DFT results

Q: What does r2SCAN give for a neutral aluminum-site vacancy (V_Al) in WAl12 (No. 204) (Al-rich)?
A: The formation enthalpy is 1.80 eV.

Task: estimate the r2SCAN result for a neutral carbon-site vacancy (V_C) in Y3Ni4B4C3 (No. 139) (site 4e at 0 0 0.2, C-rich).
Answer: formation enthalpy 0.84 eV

Task: estimate the r²SCAN+rVV10 result for a neutral germanium-site vacancy (V_Ge) in Bi2GeTe4 (No. 166) (Ge-rich).
Answer: formation enthalpy 0.63 eV

Task: estimate the r2SCAN result for a neutral arsenic-site vacancy (V_As) in NASICON-type NaHf2(AsO4)3 (As-rich).
Answer: formation enthalpy 9.57 eV

Task: estimate the r2SCAN result for a neutral oxygen-site vacancy (V_O) in barium iridate (No. 15) (site 8f at 0.28 0.24 0.74, O-rich).
Answer: formation enthalpy 2.76 eV

Task: estimate the r2SCAN result for a neutral barium-site vacancy (V_Ba) in β-barium tetraborate (Ba-rich).
Answer: formation enthalpy 11.14 eV

Task: estimate the r2SCAN result for a neutral oxygen-site vacancy (V_O) in calcium gallate (No. 14) (site 4e at 0.14 0.74 0.07, O-rich).
Answer: formation enthalpy 4.11 eV

Task: estimate the r2SCAN result for a neutral copper-site vacancy (V_Cu) in ZrCuSn2 (No. 129) (Cu-rich).
Answer: formation enthalpy 0.40 eV

Q: What does r2SCAN give for a neutral europium-site vacancy (V_Eu) in EuAuIn (No. 62) (Eu-rich)?
A: The formation enthalpy is 2.44 eV.

Task: estimate the r2SCAN result for a neutral boron-site vacancy (V_B) in Na4B2O5 (No. 15) (B-rich).
Answer: formation enthalpy 8.70 eV

Task: estimate the r2SCAN result for a neutral oxygen-site vacancy (V_O) in hafnia (No. 137) (O-rich).
Answer: formation enthalpy 6.46 eV

Q: What does r2SCAN give for a neutral Ge vacancy in BaMg2Ge2 (I4/mmm) (Ge-rich)?
A: The formation enthalpy is 1.59 eV.